DFT results

## GaAlN2 [Pm]
PBE+D3(BJ) results
remark: doubtful: it includes the strain energy of another functional's geometry
energy relative to the Pmn21 structure: 0.88 meV/atom

## orthorhombic HGaO2 [Pnnm]
DFT-LDA results
energy relative to the Pmn21 structure: 0.58 meV/atom